At the r2SCAN level, a neutral La vacancy defect in LaMn2BSi2 (space group P4/mmm) (24-atom supercell, referenced to the pure elements) (remark: doubtful: the result may owe much to the strain of another method's geometry) shows a formation energy of 4.2 eV.
According to r2SCAN, neutral antisite Zn on the Hg sublattice in HgZnTe2 (space group Pna21) (32-atom supercell, referenced to the pure elements) has a formation energy of -0.7 eV.
According to WC, neutral antisite Ag on the Te sublattice (site 2 of 2) in ScAgTe2 (space group P2/m) (32-atom supercell, referenced to the pure elements) (remark: doubtful: it includes the strain energy of another functional's geometry) has a formation energy of 2.0 eV.
According to HSE06, neutral antisite Sn on the Cr sublattice in CrSnO2 (space group P63/mmc) (32-atom supercell, referenced to the pure elements) (remark: doubtful: it includes the strain energy of another functional's geometry) has a formation energy of 2.8 eV.
According to r2SCAN+D3(BJ)+SOC, neutral antisite In on the Zn sublattice in Ag3Zn3In (space group P63/m) (28-atom supercell, referenced to the pure elements) (remark: doubtful: it includes the strain energy of another functional's geometry) has a formation energy of 0.2 eV.
According to r2SCAN+rVV10, a neutral S vacancy defect in thiospinel Sc2MnS4 (28-atom supercell, referenced to the pure elements) (remark: not the ground state) has a formation energy of 5.2 eV.
According to optPBE-vdW, neutral antisite Al on the Pt sublattice in Mn2CoPtNi2Al2 (space group P-4m2) (32-atom supercell, referenced to the pure elements) (remark: doubtful: it includes the strain energy of another functional's geometry) has a formation energy of 1.1 eV.
At the PBEsol level, a neutral interstitial H atom in InGaAl3P5 (space group Cm) (30-atom supercell, referenced to the pure elements) shows a formation energy of 1.6 eV.
According to r2SCAN+SOC, a neutral N vacancy defect (site 1 of 5) in Hf4Ti2CN5 (space group P3m1) (48-atom supercell, referenced to the pure elements) (remark: doubtful: it includes the strain energy of another functional's geometry) has a formation energy of 3.2 eV.
At the r2SCAN+D3(BJ) level, neutral antisite Sc on the Pd sublattice in ScPdP (space group P31m) (27-atom supercell, referenced to the pure elements) shows a formation energy of 0.9 eV.
At the r2SCAN+SOC level, a neutral Pd vacancy defect (site 2 of 5) in Y3TaPd12 (space group P4/mmm) (32-atom supercell, referenced to the pure elements) (remark: doubtful: it includes the strain energy of another functional's geometry) shows a formation energy of 2.1 eV.
According to PBEsol, neutral antisite S on the Se sublattice in Na2Ga2O2SSe (space group Pm) (32-atom supercell, referenced to the pure elements) has a formation energy of -0.4 eV.
According to PET-OMat-S (machine-learned potential), a neutral Zn vacancy defect (site 2 of 7) in Zn7S6Se (space group R3m) (42-atom supercell, referenced to the pure elements) has a formation energy of 3.6 eV.
At the LDA level, a neutral At vacancy defect (next to 3 K and 3 Rb) in Rb2KAt3 (space group P-3m1) (24-atom supercell, referenced to the pure elements) (remark: doubtful: it includes the strain energy of another functional's geometry) shows a formation energy of 3.4 eV.
At the PBEsol level, a neutral interstitial H atom in Ti3AuAl2 (space group P4/mmm) (24-atom supercell, referenced to the pure elements) shows a formation energy of -0.3 eV.
According to LDA, a neutral Ni vacancy defect in La2Ni2Sn (space group P4/mbm) (30-atom supercell, referenced to the pure elements) (remark: doubtful: it includes the strain energy of another functional's geometry) has a formation energy of 0.3 eV.
At the LDA level, neutral antisite In on the As sublattice (site 3 of 3) in InGaAsSb (space group Pmm2) (24-atom supercell, referenced to the pure elements) (remark: doubtful: it includes the strain energy of another functional's geometry) shows a formation energy of 1.4 eV.
According to rev-vdW-DF2, neutral antisite Se on the Te sublattice in Sn3TeSe3 (space group P21/m) (28-atom supercell, referenced to the pure elements) (remark: doubtful: it includes the strain energy of another functional's geometry) has a formation energy of -0.3 eV.
At the LDA level, a neutral Cu vacancy defect (next to 6 Cu and 6 Zn) in NiCu7Zn4 (space group P-1) (24-atom supercell, referenced to the pure elements) (remark: doubtful: it includes the strain energy of another functional's geometry) shows a formation energy of 1.0 eV.
At the MACE-MPA-0 (machine-learned potential) level, neutral antisite Au on the Sn sublattice (site 2 of 3) in AuCu5Sn3Bi3 (space group P3m1) (36-atom supercell, referenced to the pure elements) shows a formation energy of 0.4 eV.
At the r2SCAN level, a neutral Mn vacancy defect (next to 6 Mn) in Ta2CrMn8Al (space group P3m1) (36-atom supercell, referenced to the pure elements) (remark: doubtful) shows a formation energy of 2.8 eV.
At the LAK level, a neutral native Si interstitial in CoNi3Si8 (space group Cmmm) (24-atom supercell, referenced to the pure elements) (remark: doubtful: it includes the strain energy of another functional's geometry) shows a formation energy of 5.3 eV.
According to PBEsol, a neutral Al-on-Ga antisite (site 2 of 2) in Ir4Ga3Al (space group P4/mmm) (32-atom cell, from the pure elements) has a formation energy of -1.0 eV.
At the MACE-MPA-0 (machine-learned potential) level, a neutral O interstitial in TaAu2Cu (space group P4/mmm) (32-atom cell, from the pure elements) shows a formation energy of -2.5 eV.
According to HSE06, a neutral native Y interstitial in Y3Pd2 (space group P4/mbm) (30-atom supercell, Pd-rich conditions) (remark: doubtful: it includes the strain energy of another functional's geometry) has a formation energy of 3.8 eV.
At the r2SCAN+SOC level, a neutral As vacancy defect (5-fold site) in La2Ir4GaAs3 (space group P-4m2) (30-atom supercell, referenced to the pure elements) (remark: doubtful: it includes the strain energy of another functional's geometry) shows a formation energy of 3.0 eV.
At the rev-vdW-DF2 level, a neutral Te interstitial in CuHgInTe3 (space group Cm) (36-atom cell, from the pure elements) (remark: doubtful: it includes the strain energy of another functional's geometry) shows a formation energy of 2.1 eV.
At the PBEsol level, neutral antisite Ge on the Ti sublattice in half-Heusler TiPdGe (24-atom supercell, referenced to the pure elements) shows a formation energy of 2.1 eV.
According to r2SCAN, neutral antisite As on the Zr sublattice in HfZrTi2As2 (space group I4mm) (30-atom supercell, referenced to the pure elements) has a formation energy of 3.7 eV.
According to AM05, a neutral In vacancy defect (next to 3 In and 2 Zn) in BaZnIn6 (space group P4/mmm) (32-atom supercell, referenced to the pure elements) (remark: doubtful: it includes the strain energy of another functional's geometry) has a formation energy of 0.7 eV.
According to PBEsol, a neutral Si vacancy (6-fold site) in LaRhSi2 (space group P21/m) (32-atom cell, from the pure elements) has a formation energy of 1.8 eV.
According to PBEsol, a neutral Pd vacancy (8-fold site) in LaPd4Zn (space group Cmmm) (36-atom cell, from the pure elements) has a formation energy of 1.8 eV.